GeTeSe (P2$_{1}$/m, No. 11) (at 600 K) was studied in r2SCAN+rVV10, where its intragrain lattice thermal conductivity along a for a grain size of 100 nm equals 0.35 W/(m·K), its κ$_{L}$ along b in a single 100 nm grain equals 1.2 W/(m·K) and its intragranular κ$_{lat}$ along the c axis (grain size 100 nm) equals 0.40 W/(m·K).

SrRuOsO6 (P312) (at 300 K) was studied in r²SCAN, where its intragrain lattice thermal conductivity along a for a grain size of 100 nm equals 4.7 W/(m·K), its κ$_{L}$ along b in a single 100 nm grain equals 4.7 W/(m·K) and its intragranular κ$_{lat}$ along the c axis (grain size 100 nm) equals 2.1 W/(m·K).